{"formula": "C₁₀H₁₂As₂", "sg": "#2", "xc": "MS-PBEl", "remark": "doubtful", "average electron effective mass [mₑ]": 3.39}